Computed values

[transition-state theory on r2SCAN+rVV10] Ru (0001), bare, reaction [C2H3O2]* + Ru(EtCp)(NC4H4) → EtCp* + [C2H3O2]Ru(NC4H4)* (Ru(EtCp)(NC4H4) = (ethylcyclopentadienyl)(pyrrolyl)ruthenium) at a full inhibitor layer of acetic acid (bound by AcOH → C2H3O2* + ½ H2; 7.6 per nm²), in-plane cell area 1.57 nm², pressure of the gas 10 Pa (remark: not checked against measurements; from a constrained structure, not a true saddle; the final products' energy is unknown; with estimated vibrations): log10 of the net rate per site in s⁻¹, ignoring competing reactions (150 °C) = -87.2, log10 of the net rate per site in s⁻¹, ignoring competing reactions (250 °C) = -70.8, log10 of the net rate per site in s⁻¹, ignoring competing reactions (350 °C) = -59.6
[transition-state theory on HSE06-D3(BJ)//r2SCAN+rVV10] amorphous SiO2 with 4.1 OH per nm², reaction C4H10O3P* + H2 → BuPO3H2 + H* at a full inhibitor layer of butylphosphonic acid (bound by BuPO3H2 + OH* → PC4H10O3* + H2O; 3.4 per nm²), 1.45 nm² cell, gas at 10 Pa (remark: r2SCAN+rVV10 missed its lab check on layers' densities and losses; one patch of a glass that a learned potential made; the loss may only thin the layer; the slab has a lower form): log10 of the net rate per site in s⁻¹, ignoring competing reactions (150 °C) = -15.0, log10 of the net rate per site in s⁻¹, ignoring competing reactions (250 °C) = -11.9, log10 of the net rate per site in s⁻¹, ignoring competing reactions (350 °C) = -9.9, log10 of the net rate per site in s⁻¹, ignoring competing reactions (450 °C) = -8.4